First-principles data

At the r2SCAN meta-GGA level, Zn4InGaO7 (P63/mmc) (-3.6% biaxial strain in the (11-20) plane) shows an E_strain of 20.86 meV atom⁻¹ and an average in-plane normal stress (+ tensile, − compressive) of -7.566 GPa.

At the DFT (PBEsol) level, KCaI2Br (P1) (+1% biaxial strain in the (001) plane) shows an E_strain of 0.601 meV atom⁻¹ and an average in-plane normal stress (+ tensile, − compressive) of 0.237 GPa.